Calculated properties

Calculations on Bi4Pt3 [C2/m] with r2SCAN+rVV10 yield an energy of formation of -0.25 eV/atom.

Calculations on In3PdNa4O8 [C2/m] with r²SCAN yield an energy of formation of -1.65 eV/atom.

Calculations on Y7Cs2CBr18 [R-3] with r2SCAN+rVV10 yield an energy of formation of -2.03 eV/atom.

Calculations on Ir2KO2Cl6 [Immm] with r2SCAN+rVV10 yield an energy of formation of -1.02 eV/atom.

With r2SCAN+rVV10, we obtain for NpCsSiS4 [P-1] an energy of formation of -1.57 eV/atom.

Calculations on Fe9Nb2La [R-3m] with r²SCAN yield an energy of formation of 0.07 eV/atom.

With r²SCAN, we obtain for Zn6PdBa2 [P-3m1] an energy of formation of -0.22 eV/atom.

With r²SCAN, we obtain for RuZr2Ge2 [C2/m] an energy of formation of -0.80 eV/atom.

Calculations on Zn8Au3Ag2 [C2/m] with r²SCAN yield an energy of formation of -0.08 eV/atom.

With r²SCAN, we obtain for Ni2Co7La3 [R-3m] an energy of formation of -0.01 eV/atom.

With r²SCAN, we obtain for Ni9V2Ti [P4/mmm] an energy of formation of -0.25 eV/atom.

With r²SCAN, we obtain for La2Mg3In4 [Cmce] an energy of formation of -0.44 eV/atom.